formula; symmetry; system; method; remark; square-wire resistivity at 295 K (5 nm wide) [μΩ cm]; square-wire resistivity at 295 K (10 nm wide) [μΩ cm]; square-wire resistivity at 295 K (20 nm wide) [μΩ cm]
C54 TiGe2; Fddd; (111) top surface, current along [1-10], single crystal with fully diffuse surfaces, with a the shortest axis and c the longest; r2SCAN + a Boltzmann size-effect model; "not checked against measurements; its bulk resistivity comes from a calculation that missed its lab check"; 38.8; 26.6; 20.3
beta1-NiZn; -; (111) top surface, current in that plane and perpendicular to [1-10], single crystal with fully diffuse surfaces; r2SCAN + a Boltzmann size-effect model; "not checked against measurements; its bulk resistivity comes from a calculation that missed its lab check"; 13.7; 8.85; 6.12